{"compound": "beta-Hf", "method": "LAK", "calculated band gap Eg [eV]": 0.00, "lab value": "Hf (phase not stated): band gap = 0 eV (a metal, no gap)"}
{"compound": "Ag6 Au5 Sn1", "space_group": "Immm", "system": "(001) surface plane, 18.4 Å thick", "method": "DFT-HSE06", "calculated band gap Eg [eV]": 0.00}
{"compound": "LaAuAsH", "space_group": "P3m1", "method": "DFT-HSE06", "calculated band gap Eg [eV]": 0.83}
{"compound": "MgScCu2", "space_group": "Fm-3m", "method": "optB88-vdW", "calculated band gap Eg [eV]": 0.00}
{"compound": "Hf1 Ir8", "space_group": "I4/mmm", "method": "DFT-HSE06", "calculated band gap Eg [eV]": 0.00}
{"compound": "Ag1 Pd1 Sc2", "space_group": "P4/mmm", "system": "(110) surface plane, 9.4 Å thick", "method": "DFT-HSE06", "calculated band gap Eg [eV]": 0.00}
{"compound": "Ni1 Pd3", "space_group": "I4/mmm", "system": "(100) surface plane, 5.7 Å thick", "method": "DFT-HSE06", "calculated band gap Eg [eV]": 0.00}
{"compound": "Cu5 Pd6 Ta1", "system": "film with its surfaces parallel to the (010) planes, t_film ≈ 12 Å, surface ∥ parent {110}_tet", "method": "DFT-HSE06", "calculated band gap Eg [eV]": 0.00}
{"compound": "F6 Mn2 Sr1", "space_group": "C2/m", "system": "(010) surface plane, 8.1 Å thick", "method": "DFT-HSE06", "remark": "not the ground state", "calculated band gap Eg [eV]": 4.47}
{"compound": "As2 Zn1", "space_group": "P43212", "method": "SCAN+rVV10", "calculated band gap Eg [eV]": 1.20, "lab value": "As2 Zn1 (P21/c): band gap = 0.92 eV"}
{"compound": "Be4 Bi1 P4 Sb3 Sn4", "space_group": "P1", "method": "DFT-HSE06", "calculated band gap Eg [eV]": 0.57}
{"compound": "Mn1 Ni1 Se3", "space_group": "R-3", "method": "rMS-RPBEl", "calculated band gap Eg [eV]": 0.00}
{"compound": "Al2 Ga1 P1 Sb2", "space_group": "Imm2", "method": "DSH", "calculated band gap Eg [eV]": 1.18}
{"compound": "CoNiSn4", "space_group": "R-3m", "system": "(11-20) surface, 4.3 Å film", "method": "DFT-HSE06", "calculated band gap Eg [eV]": 0.00}
{"compound": "Fe1 Rh3 Sc4", "space_group": "I4/mmm", "system": "(100) surface plane, 4.5 Å thick", "method": "DFT-PBEsol", "calculated band gap Eg [eV]": 0.00}
{"compound": "Al1 Cu6 Sn1", "space_group": "P-6m2", "method": "DFT (LDA)", "calculated band gap Eg [eV]": 0.00}
{"compound": "Cs2 H2 Pd1", "space_group": "I4/mmm", "method": "LC-ωPBE", "calculated band gap Eg [eV]": 6.43}
{"compound": "Fe5Rh", "space_group": "C2/m", "system": "(100) surface, 4.3 Å film", "method": "DFT-HSE06", "calculated band gap Eg [eV]": 0.00}
{"compound": "Au7 Ge2 In1", "space_group": "I4/mmm", "system": "(100) surface plane, 6.5 Å thick", "method": "DFT-r2SCAN", "calculated band gap Eg [eV]": 0.00}
{"compound": "Al5P2Sb3", "space_group": "I-4m2", "system": "(100) surface, 6.2 Å film", "method": "mBEEF", "remark": "doubtful: the gap is so narrow that the bands may be crossed or inverted", "calculated band gap Eg [eV]": 0.06}
{"compound": "ordered Cd0.2Hg0.8Se0.2Te0.8", "space_group": "Imm2", "system": "(010) surface plane, 6.8 Å thick", "method": "TM", "calculated band gap Eg [eV]": 0.65}
{"compound": "Al8As3PSb4", "space_group": "C2", "method": "DFT-PBEsol", "calculated band gap Eg [eV]": 1.10}
{"compound": "TlInSe", "system": "(100) film, about 11 Å thick (on the ordered crystal's own axes), with Cs for the outermost Tl", "method": "DFT-HSE06", "calculated band gap Eg [eV]": 0.59}
{"compound": "BaAgSF", "space_group": "P4/nmm", "system": "(100) surface, 16.8 Å film", "method": "DFT-r2SCAN", "calculated band gap Eg [eV]": 1.72}
{"compound": "Co2 Pt1", "space_group": "I4/mmm", "system": "(110) surface plane, 7.4 Å thick", "method": "DFT-PBEsol", "calculated band gap Eg [eV]": 0.00}
{"compound": "Al1 As2 B2 Sb1", "space_group": "P3m1", "method": "DFT-HSE06", "calculated band gap Eg [eV]": 1.01}
{"compound": "Al1 Co1 Cu6", "space_group": "R-3m", "system": "(11-20) surface plane, 8.0 Å thick", "method": "DFT-HSE06", "calculated band gap Eg [eV]": 0.00}
{"compound": "Sc2 Y3", "space_group": "C2/c", "method": "N12", "calculated band gap Eg [eV]": 0.00}
{"compound": "Au1 I6 Tl1", "space_group": "C2/m", "method": "DFT-HSE06", "calculated band gap Eg [eV]": 2.04}
{"compound": "Bi", "space_group": "P63/mmc", "system": "(0001) surface plane, 10.4 Å thick", "method": "PBEsol+D3(BJ)", "calculated band gap Eg [eV]": 0.00, "lab value": "Bi (phase not stated): band gap = 0.8 eV (monolayer, planar honeycomb bonded to SiC(0001), topologically nontrivial gap)"}
{"compound": "ordered Cd0.75Mg0.125Zn0.125S", "space_group": "Pm", "method": "GW (G0W0 from HSE06)", "calculated band gap Eg [eV]": 2.68}
{"compound": "Fe1 Ir2", "space_group": "C2/m", "system": "(100) surface plane, 14.0 Å thick", "method": "HSE12s", "remark": "not the ground state", "calculated band gap Eg [eV]": 0.00}